DFT results

## CrLuLiO$_{4}$ in #129
PBE+U results
maximum atom-resolved spin moment: 2.260 μB